Calculated properties

[DD-RSH-CAM] 2H-molybdenum(IV) selenide, Ti-for-Mo substitution (remark: less sure for a partly filled d or f shell; this method missed its lab check): charge-state transition level (1-/2-) referenced to the VBM = 0.74 eV, charge-state transition level (1-/2-) under the CBM = 0.65 eV
[transition-state theory on r2SCAN+rVV10 (no better than guessing on published processes)] bare TiN(100) surface versus an amorphous SiO2 surface with 4.1 OH per nm², initial uptake of MoOCl4 with no inhibitor, precursor supplied at 10 Pa (remark: this method missed its lab check on sticking probabilities; first steps on ideal surfaces, not a film's selectivity; one patch of a glass that a learned potential made; the slab has a lower form; this approach missed its lab check on selectivity; uptake on TiN(100) may be too high): base-10 logarithm of the TiN(100)-to-SiO2 uptake rate ratio at 250 °C = 1.2, base-10 logarithm of the TiN(100)-to-SiO2 uptake rate ratio at 400 °C = 1.8, base-10 logarithm of the TiN(100)-to-SiO2 uptake rate ratio at 550 °C = 2.3
[HSE06] monoclinic ZrO2 (P21/c), Cr on Zr's site (remark: this method missed its lab check): most positive stable charge state = 2 e, lowest stable defect charge state = -2 e
[HSE06] 1T-HfSe2 (monolayer, free-standing), defect: Ni adatom: maximum stable charge state = 1 e, lowest thermodynamically stable charge state = 0.00 e
[r2SCAN+rVV10] surface-fluorinated rutile TiO2(110) with F coverages of 5.2 nm⁻² (terminal) and 5.2 nm⁻² (bridging), etch step *TiF + *O + HF(g) + HF(g) → *TiF-F + *O-H + HF(g) (HF splitting its H-F bond over TiF and O, with a second HF as the proton's relay), periodic surface cell, 1.15 nm² in area (remark: not checked against measurements; sensitive to the slab's thickness; the surface is metastable, as it has a lower form): ΔE‡ relative to the adsorbed state = 1.24 eV, relative energy of the transition state, with the separated reactants as zero = 0.50 eV, reverse activation energy from the adsorbed products = 0.30 eV
[RPBE on rescaled rev-vdW-DF2 geometries] Pt in place of one Ta atom 4.0 Å below the Al-terminated Al3Ta(110) surface (remark: the same calculation in rev-vdW-DF2 missed its lab check on pure metals): E_sub (Pt replacing Ta, solid Pt and Ta as references) = -0.32 eV
[r²SCAN] fcc Al(100) with one adsorbed O atom per cell, 128 Å² surface cell: mean interatomic distance of bonded Al–O pairs linking added atoms and substrate = 1.86 Å
[RPBE at r2SCAN's lattice] MgO (magnesium monoxide), B-for-Mg substitution adjacent to a Ti-for-Mg substitution, charge +2, C1 but nearly Cs symmetry, local vibrational mode: the 3rd highest of 4, mostly of atoms other than the defect's B (remark: its lab check passed, but had no case like this): harmonic frequency = 841 1/cm
[rev-vdW-DF2] H loss from adsorbed cyclopentadienyl to give cyclo[CCHCHCHCH]* and H* on Si-terminated CoSi2(111) (remark: this method missed its lab check): intrinsic activation energy of the surface step, from the adsorbed reactant = 0.85 eV
[LDA] Mg-doped, O-deficient tetragonal HfO2 (P42/nmc) with Mg on 3.12% of cation sites and compensating vacancies on 1.56% of O sites, Hf31MgO63 SQS supercell, one configuration, matched to the polar phase's (001) plane at 0% biaxial strain, own lowest-energy orientation (remark: the same calculation in r2SCAN+rVV10 missed its lab check; the tetragonal cell is distorted, and is tetragonal only on average): ⟨ε^S⟩, static relative permittivity = 31.6, zero-frequency out-of-plane permittivity, strain-clamped, with in-plane fourfold axis = 38.8, smallest principal component of the clamped static dielectric tensor = 20.2, intermediate principal static dielectric constant at constant strain = 35.9, largest principal low-frequency dielectric constant, clamped (fixed strain) = 38.8
[scalar-relativistic r2SCAN] Ca + As system (two neutral atoms in free space), lowest state identified, negative values mean the arsenic end is negative: dipole moment at R = 1.8 Å = -5.09 D, dipole moment at R = 2 Å = -7.30 D, dipole moment at R = 2.2 Å = -8.81 D, dipole moment at R = 2.4 Å = -6.99 D
[PBEsol] α-cristobalite SiO2(101) surface with 4.9 single silanol groups per nm², band of the bend of OH bonded to Si (the 3rd highest in wavenumber of 3 such; 3 modes per cell) at the reacting site after the step O-H* + Hf(OMe)4 → O-Hf(OMe)3* + MeOH, computational cell 1.6 nm² in area (remark: not checked against measurements; the product may have lower forms; rough, from few k-points): IIR per cell (in-plane, x + y) = 250 km/mol
[r2SCAN ΔSCF on r2SCAN+rVV10 geometries] bare Si0.5Ge0.5(100), with buckled dimers (p(2×2)), C atom (bonded to H and 2 C) of intact adsorbed hexafluoroacetylacetone (enol), coverage 0.82 per nm² (remark: not checked against measurements; one random arrangement of the alloy; less sure, as electrons probably drifted into a level that the hole pulls down): C 1s CLS (ref. C bonded to H and 2 C in Hhfac gas) = -2.25 eV, final-state (screening) part of the C 1s shift (relative to C bonded to H and 2 C in gaseous Hhfac) = -2.03 eV
[r2SCAN+rVV10] clean copper (111) surface, (cyclopentadienyl)tris(dimethylamido)hafnium adsorbed, 0.88 nm² of surface per supercell (remark: crowded by its periodic images): adsorption-induced change in cell dipole moment, positive with the positive end outward = 0.93 e Å, work function change upon adsorption = -1.90 eV, ZPVE contribution to the adsorption energy = 0.03 eV, ΔS_ads (harmonic, 250 °C, 1 bar) = -258 J/(mol K)
[B2GP-PLYP-D3(BJ)//ωB97X-D3(BJ)] the gas-phase dissociation TaCl4(OMe) → TaCl4 + OCH3 (remark: not checked against measurements): BDE at 0 K = 4.25 eV
[LAK + Boltzmann transport with a constant relaxation time] hafnium lead carbide MAX phase, relaxed using the r2SCAN functional (remark: the same calculation in r2SCAN missed its lab check on Hall coefficients for a constant mean free path; so anisotropic that a polycrystal's value can lie far from the mean): low-field Hall coefficient R0 for H ∥ a at T = 295 K = -4.21 ×10⁻¹⁰ m³/C, ordinary Hall resistivity per unit field ρH/B at 295 K for weak B along c (negative for electron-like conduction) = -0.994 ×10⁻¹⁰ m³/C, ordinary ⟨RH⟩ (295 K, B → 0, orientation average) = -3.14 ×10⁻¹⁰ m³/C
[RPBE//rev-vdW-DF2] the reaction CH2C(C)CH* → CH2CC* + CH* on Si-terminated tetragonal MoSi2(112) (remark: not checked against measurements; the surface itself rearranges): reaction energy at infinite separation of the adsorbed species = 0.44 eV
[LDA] perovskite SrTiO3 supercell of 8 formula units with 1 Ti replaced by Mg and another 2 by Nb, zero-stress geometry in P1, lowest-energy atomic arrangement found, axes chosen so that apc ≤ bpc ≤ cpc (remark: the same calculation in PBEsol on the r2SCAN+rVV10 structure missed its lab check): optical dielectric constant ε_opt (E ∥ a) = 5.73, b-axis optical permittivity = 5.73, c-axis electronic dielectric constant = 5.65
[PBEsol] NiAl (CsCl structure) Σ3 (112)[1-10] STGB containing Co substituted for Ni, number of solute atoms per unit GB area = 1.24 nm⁻² (remark: the solute's site lies off the boundary plane; the functionals differ on the solute's moment): magnetic moment of the Co impurity = 0.00 μ_B
[r2SCAN+rVV10] adsorbate-free Ru(0001), surface Ru atom (bonded to 9 Ru, and to N of the adsorbate; 0.1 Å above the adsorbate-free surface's top heavy atom; one of 2 alike) beside the adsorbed product of the step Ti(NMe2)4 → Ti(NMe2)3* + NMe2*, surface coverage 0.99 nm⁻² (remark: the product may have lower forms): shortest Ru–Ru bond length = 2.58 Å, longest Ru–Ru bond = 2.81 Å, Ru–N bond length to the adsorbate = 2.21 Å
[scalar-relativistic MP2] an isolated pair of neutral O and Ga atoms, lowest electronic state found, classical scattering by the repulsive part of the potential, by centre-of-mass energy (remark: not checked against measurements): elastic momentum-transfer cross section Qm at 100 eV = 2.34 Å², elastic momentum-transfer cross section Qm at 300 eV = 1.34 Å², elastic momentum-transfer cross section Qm at 1000 eV = 0.636 Å²
[r2SCAN-D4//ωB97X-D3(BJ)] gas-phase reaction e + Mo(O)HCl → MoHCl + O⁺ + 2e (remark: not checked against measurements): thermochemical threshold at 0 K = 20.41 eV
[PBE0-D3(BJ)//ωB97X-D3(BJ)] gas-phase reaction e + FeCl(CO)2 → Fe(CO)2 + Cl⁺ + 2e (remark: not checked against measurements; the double hybrid and the other functionals disagree; a ground state's spin is unsure): thermochemical threshold at 0 K = 17.20 eV
[HSE06] α-germanium(II) telluride, Na-for-Ge substitution (remark: this method missed its lab check): most positive stable charge state = 0.00 e, lowest stable defect charge state = -1 e
[PBEsol] B2 rhodium aluminide, relaxed using the r2SCAN functional: mean Fermi velocity vF = 8.34 ×10⁵ m/s
[LAK] Al on Ti's site in a stack of monoclinic HfO2(010) between TiN(001) electrodes with 7.5 more O per nm², electrode surface layer at interface 1, local coordination 5×N + 1×O, areal concentration 9.4×10¹³ cm⁻² (remark: one site in one model): QTAIM atomic charge of Al = 2.54 e
[scalar-relativistic MP2] Nb + La system (two neutral atoms in free space), lowest-energy state found, with respect to the isolated atoms (remark: not checked against measurements): energy relative to the separated atoms at R = 0.35 Å = 8716.6 eV, energy relative to the separated atoms at R = 0.4 Å = 5996.4 eV, energy relative to the separated atoms at R = 0.45 Å = 4314.1 eV, energy relative to the separated atoms at R = 0.5 Å = 3195.4 eV, energy relative to the separated atoms at R = 0.6 Å = 1820.2 eV, energy relative to the separated atoms at R = 0.7 Å = 1050.5 eV
[TASK on r2SCAN+rVV10 geometries] 2H-phase MoSe2 (P63/mmc) with 2% Ta-for-Mo substitution (dopant concentration 3.2×10²⁰ cm⁻³), ordered uncharged dopants in a bulk layered crystal, r2SCAN+rVV10-optimized lattice of the undoped material, spin-orbit effects ignored (remark: not checked against measurements): shift of the valence band maximum on doping, referenced to the host atomic cores = 0.044 eV, VBM spectral weight = 96 %, Ta character of the VBM = 2.0 %, conduction-band shift ΔEc relative to the undoped crystal, aligned at the host cores = 0.016 eV, spectral weight retained by the conduction band edge = 98 %, Ta contribution to the conduction band minimum = 0.2 %
[RPBE on r2SCAN geometries] orthorhombic TiSi2 (titanium disilicide) (Fddd), interstitial Pd atom (remark: not checked against measurements): dissolution energy of Pd, referenced to bulk Pd = 1.98 eV
[detailed balance with unit sticking on r2SCAN+rVV10//rev-vdW-DF2] AlF adsorbate on the Al/Co-terminated CoAl(110) facet (remark: the same calculation in rev-vdW-DF2 missed its lab check on binding energies; the slab's lower magnetic state isn't used): log₁₀ of the desorption rate coefficient in s⁻¹ at 200 °C = -19.4, log₁₀ of the desorption rate coefficient in s⁻¹ at 300 °C = -13.3, log₁₀ of the desorption rate coefficient in s⁻¹ at 400 °C = -9.1
[ωB97M-V/C-PCM//B3LYP-D4] the aqueous cleavage of the Si-N bond of Si(NHSiH3)(NH2)2-NH2 (a cluster model of silicon nitride) by H3PO4, 3 further explicit waters, etchant at 1 mol/L, associative path (remark: this method missed its lab check): free energy ΔG at 25 °C of transition state 4 (formation of the Si-O bond) relative to the free reactants = -5.4 kJ/mol, relative Gibbs energy of intermediate 4 (adduct, 25 °C, separated reactants taken as zero) = -91.1 kJ/mol, Gibbs free energy of the fifth transition state (Si–N bond cleavage) relative to the separated reactants at 25 °C = -56.5 kJ/mol, Gibbs energy ΔG of the post-reactive complex relative to the reactants at infinite separation (25 °C) = -107.7 kJ/mol
[a collision-limit estimate on CCSD(T)//PBE0-D3(BJ)] gas-phase reaction Se(NH2)2 → Se(NH2) + NH2 (remark: not checked against measurements): log₁₀ of the upper-bound high-pressure-limit rate coefficient in s⁻¹ at 200 °C = -6.6, log₁₀ of the upper-bound high-pressure-limit rate coefficient in s⁻¹ at 300 °C = -2.2, log₁₀ of the upper-bound high-pressure-limit rate coefficient in s⁻¹ at 400 °C = 0.9